Computed values

[r2SCAN+SOC] Sr2Rh4CuSb3 in P-4m2, no. 115, neutral H_i, relative to the pure elements, supercell of 30 atoms (remark: doubtful: it includes the strain energy of another functional's geometry): formation energy E_f = -0.19 eV
[DFT-LDA] MgRh4In3 in I4/mmm, no. 139, neutral Mg_In (site 1 of 2), relative to the pure elements, supercell of 32 atoms (remark: doubtful: it includes the strain energy of another functional's geometry): formation energy E_f = 0.10 eV
[DFT-LDA] Ga8P7As in Fmm2, no. 42, neutral P_i, relative to the pure elements, supercell of 32 atoms (remark: doubtful: it includes the strain energy of another functional's geometry): formation energy E_f = 3.17 eV
[DFT-LDA] Y3TiGa12 in P4/mmm, no. 123, neutral N_i, relative to the pure elements, supercell of 32 atoms (remark: doubtful: it includes the strain energy of another functional's geometry): formation energy E_f = -0.21 eV
[MACE-MPA-0 (machine-learned potential)] Ba3Ti4O9 in R-3m, no. 166, neutral V_Ti (site 1 of 2), relative to the pure elements, supercell of 32 atoms: formation energy E_f = 1.89 eV
[DFT (PBEsol)] In3Ga4AlAs8 in Cm, neutral In vacancy (site 1 of 3), 32-atom cell, from the pure elements (remark: doubtful): formation energy E_f = 3.06 eV
[DFT-LDA] sodium hexafluorogallate in R-3, no. 148, neutral F_i, relative to the pure elements, supercell of 30 atoms (remark: doubtful: it includes the strain energy of another functional's geometry): formation energy E_f = 0.54 eV
[r2SCAN meta-GGA] YHfNi2Al4 in Amm2, no. 38, neutral V_Y, relative to the pure elements, supercell of 32 atoms: formation energy E_f = 3.48 eV
[MACE-MPA-0 (machine-learned potential)] TiTaMo2Al8 in Imm2, no. 44, neutral V_Al (next to 6 Al, 3 Mo, 1 Ta and 2 Ti), relative to the pure elements, supercell of 36 atoms: formation energy E_f = 1.88 eV
[HSE06 hybrid DFT] MgSc2In in Pmmm, no. 47, neutral Mg_i, relative to the pure elements, supercell of 32 atoms (remark: doubtful: it includes the strain energy of another functional's geometry): formation energy E_f = 3.03 eV
[r2SCAN+D3(BJ)-ATM] YNb2Pd9 in I4/mmm, no. 139, neutral Y_Pd (site 3 of 4), relative to the pure elements, supercell of 24 atoms: formation energy E_f = 1.20 eV
[DFT (PBEsol)] CrAl in P4/nmm, neutral Al vacancy, 32-atom cell, Al-rich: formation energy E_f = 2.50 eV
[PET-MAD-S 1.6 (machine-learned potential)] Fr2NaInBr6 in Fm-3m, no. 225, neutral Fr_i, relative to the pure elements, supercell of 30 atoms: formation energy E_f = 1.41 eV
[DFT-LDA] Hf3ZrTi2N6 in P4/mmm, no. 123, neutral V_N (next to 2 Hf and 4 Ti), relative to the pure elements, supercell of 48 atoms (remark: doubtful: it includes the strain energy of another functional's geometry): formation energy E_f = 3.45 eV
[PET-MAD-S 1.6 (machine-learned potential)] Ba2MgAg2 in P4/mbm, neutral Ag vacancy, 30-atom cell, from the pure elements: formation energy E_f = 0.35 eV
[PET-OMat-S+D3(BJ) (machine-learned potential)] CuMnGaS3 in P1, no. 1, neutral V_S (next to 1 Cu, 1 Ga and 2 Mn), relative to the pure elements, supercell of 36 atoms: formation energy E_f = 2.99 eV
[r2SCAN+SOC] HfZrTi4N6 in P3m1, no. 156, neutral V_Ti (site 3 of 4), relative to the pure elements, supercell of 48 atoms (remark: doubtful: it includes the strain energy of another functional's geometry): formation energy E_f = 3.03 eV
[DFT-LDA] YSc2In3N6 in Pmm2, neutral Y-on-In antisite (site 1 of 3), 24-atom cell, from the pure elements (remark: doubtful: it includes the strain energy of another functional's geometry): formation energy E_f = -4.25 eV
[vdW-DF2] Mg8LaZn4 in I4/mmm, no. 139, neutral V_Mg (12-fold site), relative to the pure elements, supercell of 52 atoms (remark: doubtful: it includes the strain energy of another functional's geometry): formation energy E_f = 0.68 eV
[DFT (PBEsol)] TaCu2Al in P4mm, no. 99, neutral Ta_Al, relative to the pure elements, supercell of 32 atoms: formation energy E_f = 1.00 eV
[r2SCAN+SOC] V2Se3, neutral Vac_Se (site 3 of 3) in a sheet, 30-atom simulation cell, V-rich chemical potentials (remark: doubtful: it includes the strain energy of another functional's geometry): formation energy E_f = 0.33 eV
[r2SCAN meta-GGA] GaAl5N4P2 in Cm, no. 8, neutral V_Al (site 3 of 5), relative to the pure elements, supercell of 24 atoms: formation energy E_f = 4.74 eV
[PET-MAD-S 1.6 (machine-learned potential)] In4Al3As7 in Imm2, no. 44, neutral Al_As (next to 1 Al and 3 In), relative to the pure elements, supercell of 28 atoms: formation energy E_f = 2.94 eV
[PET-MAD-S 1.6 (machine-learned potential)] hafnium indium carbide MAX phase in P6_3/mmc, no. 194, neutral V_In, relative to the pure elements, supercell of 32 atoms: formation energy E_f = 2.57 eV
[DFT (PBEsol)] Fe5Co2Ni in Pm, no. 6, neutral Ni_Fe (next to 1 Co, 5 Fe and 2 Ni), relative to the pure elements, supercell of 32 atoms: formation energy E_f = -0.02 eV
[HSE06 hybrid DFT] La2Pd4InSi3 in P-4m2, no. 115, neutral H_i, relative to the pure elements, supercell of 30 atoms (remark: doubtful: it includes the strain energy of another functional's geometry): formation energy E_f = 0.20 eV
[DFT (PBEsol)] FeIr5 in Cmmm, neutral Fe vacancy, 48-atom cell, Ir-rich: formation energy E_f = 2.05 eV
[DFT (PBEsol)] germanium monotelluride, neutral Ge_Te in a sheet, 32-atom simulation cell, Te-rich chemical potentials: formation energy E_f = 1.32 eV
[DFT (PBEsol)] W3Mo in I4/mmm, neutral W vacancy (site 3 of 3), 32-atom cell, W-rich: formation energy E_f = 3.59 eV
[HSE06 hybrid DFT] Nb8Ge in Fmmm, no. 69, neutral V_Nb (next to 1 Ge and 13 Nb), 36-atom simulation cell, Ge-rich chemical potentials (remark: doubtful: it includes the strain energy of another functional's geometry): formation energy E_f = 3.01 eV
[SG4] Sn3Ge3Si8 in P1, neutral Si vacancy (site 1 of 8), 42-atom cell, from the pure elements (remark: doubtful: it includes the strain energy of another functional's geometry): formation energy E_f = 2.89 eV
[SevenNet-0 (machine-learned potential)] CaBi2SnO6 in R3, no. 146, neutral V_O (3-fold site), relative to the pure elements, supercell of 40 atoms: formation energy E_f = 3.61 eV